Formula; Case; Method; Remark; Solution energy at the most stable site per atom, relative to diamond [eV]
one additional C atom incorporated in an amorphous Al60Ti40 matrix; in one cell, at the most stable site, with nearby atoms Al 2.04, Ti 2.06, Ti 2.06, Al 2.08, Ti 2.19, Ti 2.23 Å away, without zero-point energy; PBEsol on rescaled r2SCAN geometries; "not checked against measurements; a learned potential made the glass"; -1.23
one additional C atom incorporated in an amorphous W2N matrix; single cell, most stable site, W neighbors at 2.11, 2.14, 2.15, 2.21, 2.21, 2.21 Å, ZPE not included; PBEsol on rescaled r2SCAN geometries; "not checked against measurements; the glass itself settled at a site, which makes this unsure; a most stable site has a host atom moved to another place, and a lower one may have been missed; a learned potential made the glass"; -0.95